Computed values

Within r²SCAN, Cu9LaSc2 in #194 is found to have a volume-specific absorption cross-section σ_abs/V of a small sphere in H₂O (400–700 nm) of 23 μm²/μm³ and a volume-specific absorption cross-section σ_abs/V of a small sphere in H₂O (700–1350 nm) of 4.2 μm²/μm³.
Within r²SCAN, Hg2IrO6Rb2 in #2 is found to have an EFG tensor eigenvalue V_zz for Rb of -6.74 ×10²¹ V/m², a η_Q(Rb) of 0.56, a Rb quadrupolar coupling magnitude of 21.7 MHz and a highest nuclear quadrupole resonance frequency of rubidium of 11.4 MHz.